Crystal, Symmetry, Case, Functional, Remark, Result
(2×2)-O_fcc/Ir(111) at θ_O = 0.25, -, "F atom (bonded to Ti; one of 2 alike) of intact adsorbed TiF4, surface coverage 0.98 nm⁻²", r2SCAN on r2SCAN+rVV10 geometries, "partly dissociated, with a bond stretched by over 18%; a bond of the surface opens", "ground-state Bader charge of F -0.63 e; final-state Bader charge of F, including the core-hole charge 0.03 e; ΔN_Bader of the adsorbate (core-hole state minus ground state, overestimates charge transfer) 0.48; highest minus lowest initial-state F 1s core-level shift (CLS) among like atoms 0.30 eV"
Co/Pt(100) (single adatom), -, -, RPBE, the same calculation in r2SCAN+rVV10 missed its lab check on metal adatoms, "E_ad, free-atom reference (negative for exothermic adsorption) -4.197 eV"
Si3N4/Al0.25Ga0.75N stack with interfaces on the polar Al0.25Ga0.75N faces, -, N atom (bonded to 1 Al at 1.89 Å and 3 Ga at 1.93 to 1.98 Å; 3.9 Å from the defect's centre; 1.4 Å into the Al0.25Ga0.75N from the interface at the metal face (0001) of Al0.25Ga0.75N) at interstitial H (charge -1; 2.6 Å into the Al0.25Ga0.75N from the interface at the metal face (0001) of Al0.25Ga0.75N) in a stack, r2SCAN ΔSCF on HSE06 geometries, atoms' shifts narrowly missed their lab check; one small model of the interface, N 1s core-level shift relative to the same atom in the defect-free structure -0.33 eV
tetragonal SnO2, "P42/mnm, no. 136", "rutile-type structure, shear on (010) along [001], other stresses relaxed", r2SCAN, -, deformation energy (1.4% strain in shear) 0.7 meV per atom; deformation energy (3.5% strain in shear) 4.6 meV per atom; deformation energy (7% strain in shear) 18.2 meV per atom; deformation energy (10.5% strain in shear) 40.4 meV per atom; deformation energy (14% strain in shear) 70.5 meV per atom; deformation energy (17.5% strain in shear) 107.7 meV per atom
interstitial O in amorphous Ga-Zn oxide (Ga:Zn = 1:1), -, mean over sites, r2SCAN, "a learned potential made the glass; not checked against measurements, and a related check on crystals missed; the RPA puts such levels lower in energy", E_c − ε(0/-2) 1.22 eV
alpha-phase Al2O3 with a clean exposed (0001) plane, -, "ordered monolayer of the carboxylic acid C7HF5O2 (R-COOH → RCOO* + H*, R = pentafluorophenyl, H* on a surface anion)", BEEF-vdW on rev-vdW-DF2 geometries, "not checked against measurements; a small difference, which magnifies errors; at one density or more, a surface atom has sunk, which raises the work function, and another form may be as low", reaction energy per additional molecule as coverage goes from 2.04 to 2.56 nm⁻² (negative if favourable) -1.3 eV
cubic Ta, "Im-3m, no. 229", "substitutional Cr (Ta site) at the mixed-character 1/2⟨111⟩ dislocation with 71° between line and Burgers vector, 1/2⟨111⟩(110) slip system, dislocation line along ⟨111⟩, one defect every 8.5 Å along the dislocation", PBEsol, -, "bulk value of the shortest Cr bond length 2.75 Å; q_Löwdin(Cr), bulk 0.34 e"
"Si(110), with one H on each top Si atom", -, "etch step (*Si)(*SiH)2Si(OH) + HF(g) → (*SiH)2SiF(OH) + *SiH (HF breaking the Si-Si back bond), 1.25 nm² cell", r2SCAN+rVV10, "its k-points omit Γ, so the gap may be too wide", highest occupied level of the slab relative to the vacuum level before reaction -5.38 eV; slab LUMO energy vs. vacuum before the reaction step -3.31 eV